We ran r2SCAN+U on Ba3Mo2O6 (I4/mmm) and found that its net magnetic moment μ is 0.00 μB/atom.
When Mg16TiAl12 (I-43m) is calculated with r2SCAN (remark: the magnetic order is undecided), the net magnetic moment μ is 0.03 μB/atom.